DFT results

- adsorbed Si2Cl6 on β-Si3N4(0001) with surface densities of 6.0 nm⁻² NH2 and 6.0 nm⁻² NH, molecularly adsorbed at 0.67 per nm²: r2SCAN+rVV10 (remark: not checked against measurements) adsorption energy (negative if bound) -0.78 eV
- gas-phase ion-pair formation e⁻ + Nb(NtBu)(OH)2 → Nb(OH)2⁻ + NtBu⁺ (rearranged) + e⁻: ωB97M-V//ωB97X-D3(BJ) (remark: not checked against measurements) thermochemical threshold energy at 0 K 10.58 eV
- the first transition state in the aqueous cleavage of the Zr-O bond of ZrF3-OZr(OH)3 (a cluster model of ZrO2) by F⁻, 3 further explicit waters, etchant at 1 mol/L, a path on which the metal first binds the new group; at this point: Zr-F forms: ωB97M-V/SMD//B3LYP-D4 Zr-O Wiberg bond order (bond to the leaving group) 0.52, intrinsic atomic orbital charge on the central Zr 1.90 e, intrinsic atomic orbital charge on the leaving O -0.82 e, Zr-F Wiberg bond order (forming bond) 0.04
- tetragonal (P42/nmc) ZrO2 with Y on 6.25% of the cation sites and Nb on 6.25% of the cation sites, clamped to the polar phase's (001) plane at 0% biaxial strain, in its own lowest orientation, one quasi-random Zr28Y2Nb2O64 cell: LDA (remark: the same calculation in r2SCAN+rVV10 missed its lab check) mean static permittivity (at fixed strain) 46.0, static permittivity normal to the film (at fixed strain, with its fourfold axis in the film's plane) 63.3, lowest principal static permittivity (at fixed strain) 20.9, middle principal static permittivity (at fixed strain) 52.9, highest principal static permittivity (at fixed strain) 64.1
- surface reaction TiCl4* + H* → TiCl3* + HCl* on the Si-terminated (111) surface of C54 TiSi2: harmonic transition-state theory on RPBE//rev-vdW-DF2 log10 of the forward rate constant in s⁻¹ (200 °C, per site at unit coverages) 2.8, log10 of the forward rate constant in s⁻¹ (300 °C, per site at unit coverages) 4.7, log10 of the forward rate constant in s⁻¹ (400 °C, per site at unit coverages) 6.0, log10 of the backward rate constant in s⁻¹ (300 °C, per site at unit coverages) 6.3
- cubic PtAl (space group P213), free-standing (111) slab, 0.84 nm thick,, asymmetric slab of 12 atomic layers, Pt-terminated top surface cut 0.87 Å above the next Al layer: RPBE on rescaled r2SCAN geometries (remark: not checked against measurements) excess energy over the bulk crystal (0 K) 0.361 eV/atom, excess energy per nominal surface area (0 K) 1.64 J/m²
- neutral complex [LaF3(H2O)5] in water, distorted dodecahedral, singlet: B3LYP-D4/C-PCM with no outer waters highest harmonic wavenumber 3842 cm-1
- sublimation 1/2 Au2(C10H17N2)2(s) → AuC10H17N2(g) (C10H17N2 has SMILES CC1(C)CC2CC(C)(C)[N-]C2=N1), orthorhombic molecular crystal in Pbca with 4 formula units in the unit cell: r2SCAN-D4//rev-vdW-DF2 (remark: the same calculation in rev-vdW-DF2 missed its lab check on differences between like compounds) static sublimation energy (no vibrations) 356.4 kJ/mol, sublimation enthalpy at 298 K (estimated as the static energy minus 2RT) 351.4 kJ/mol
- substitutional N at the O site in a-InGaZnO with In:Ga:Zn = 1:1:2, at an O site with original bond lengths of 1.86 and 1.88 Å (Ga–O) and 1.99 Å (Zn–O): r²SCAN (remark: a learned potential made the glass; not checked against measurements, and a related check on crystals missed; one site in one model; includes a lasting rearrangement of the glass) transition level above valence band (+1/-1) 0.31 eV
- Mo substituting for Si at the coincidence interface of tetragonal MoSi2(110) with Ti-terminated TiN(111), substituting on the most open Si site, one antisite atom per 0.71 nm², matched at 4:9 surface cells, rotated by 0.1°, TiN strained by 0.9% and 0.6%: r²SCAN (remark: not checked against measurements; an idealized interface, with no sites tried inside the TiN) segregation energy from a substitutional site in bulk MoSi2 (negative if bound) -2.16 eV
- tetragonal HfSiO4 (space group I41/amd), lanthanum interstitial, minimum-energy geometry along the jump path: GGA-PBEsol (remark: not checked against measurements) relaxation volume (charge +3, Fermi level at the valence band top) 22.3 Å³, relaxation volume (charge +3, Fermi level at the conduction band bottom) 33.3 Å³
- alpha-Al2O3, gold interstitial, spin state with total moment 0 μB for defect charge +1 and 1 μB for defect charge 0, metastable form of the defect at charge +1: r²SCAN (remark: one charge is never the lowest (negative U); such values missed their lab check) relaxation energy (charge +1, from the geometry of charge 0) 1.30 eV, Huang Rhys factor (charge +1, from the geometry of charge 0) 41, effective phonon energy (charge +1, along the +1/0 configuration coordinate) 24 meV, relaxation energy (charge 0, from the geometry of charge +1) 1.41 eV, Huang Rhys factor (charge 0, from the geometry of charge +1) 40, effective phonon energy (charge 0, along the +1/0 configuration coordinate) 28 meV
- Rh (space group Fm-3m), (11 -1 1) surface, unreconstructed, vicinal to (100): LDA on rescaled PBEsol geometries (remark: not checked against measurements) work function 5.38 eV
- wurtzite GaN, nitrogen self-interstitial, charge +1, spin 1, about Cs symmetry, nucleus: N with 1 N at 1.26 Å and 2 Ga at 1.96 Å, part of the defect and with the most spin, mean of 2 alike: DD-PBE0 on HSE06 geometries isotropic ¹⁴N hyperfine coupling a 10.4 MHz, axial ¹⁴N hyperfine coupling b (A∥ = a + 2b) 12.4 MHz, quadrupole coupling eQVzz/h of ¹⁴N 0.62 MHz, net spin on the atom (in its Voronoi cell) 0.795 electrons
- a shorted capacitor of polar (Pca21) Hf0.5Zr0.5O2 (111) between Ru(0001) electrodes, 6 cation planes thick, ordered alloy, hcp Ru strained to fit the film, abrupt single-domain model, polarization counted from cubic fluorite, with 1 O added for each outermost cation at its top interface, polarized away from the top interface: RPBE on r2SCAN+rVV10 geometries (remark: not checked against measurements) out-of-plane electric field in the film (negative if it opposes the polarization) -3.4 MV/cm
- a Ge dangling bond (backed by two Si and one Ge) with added F near the interface of SiO2 on relaxed Si0.25Ge0.75(001), 0.9 Å into the Si0.25Ge0.75 from interface 1: HISS (remark: one site in one model; shallow levels aren't counted; a lower structure may be missing) stable charge across the gap of Si0.25Ge0.75 0.00 e